Calculated properties

[SCAN] tetragonal Cu₂MgRh (P4/mmm, No. 123): electronic density of states near the Fermi level (within about 0.2 eV) = 0.517 states/eV per atom, avg. Fermi velocity vF = 4.816 10⁵ m/s
[PBEsol+SOC] LiMn3S4F2 (P-3m1), -2% uniaxial strain along [11-20]: computed band-gap energy = 0.00 eV
[GGA-PBEsol] trigonal HgMg₃Se₂Te₂ (P3m1, No. 156): formation energy per atom = -0.80 eV/atom
[GGA-PBEsol] Si2Ge3C (Imm2), +1% biaxial strain in the (001) plane: mean atomic volume = 18.0 Å^3/atom